First-principles data

Crystal & Space group & Method & Density of states effective mass for electrons [mₑ] & N$_C$ (300 K) [per cm³] & Energy difference between the first and second conduction bands [eV] & Hole effective mass [mₑ] & Valence band DOS mass [mₑ] & N$_v$ at 300 K [per cm³] \\
\hline
Na2HAsO4 & P21 & r2SCAN meta-GGA & 0.49 & 8.6e+18 & 2.21 & 8.1 & 7.2 & 4.9e+20 \\